Simulation summary

We ran DFT (r2SCAN) on monoclinic Li₅AuO₄ (space group #12) and found that its gap slope with pressure is 20.8 meV/GPa, its calculated gap slope with log volume is -1.73 eV, its calculated least direct gap slope with log volume is -1.73 eV and its hydrostatic bulk modulus is 83.2 GPa. We ran DFT (r2SCAN) on Ti5PdPt2 (space group P-4m2) and found that its formation energy is -0.8 eV/atom. When Mg3IrPt2 (space group Cmmm) is calculated with DFT (r2SCAN), the interband ε2 (0.5 eV) is 56, the interband ε2 (0.75 eV) is 51, the interband ε2 (1 eV) is 45, the interband ε2 (1.25 eV) is 31, the interband ε2 (1.5 eV) is 27 and the interband ε2 (2 eV) is 18. We ran DFT (r2SCAN) on RbPuO(PO4) (space group C2/c) and found that its energy above hull is 67 meV/atom, its cohesive energy is 5.52 eV/atom, its density is 5.76 g/cm³ and its formation energy with spin-orbit coupling is -2.840 eV/atom.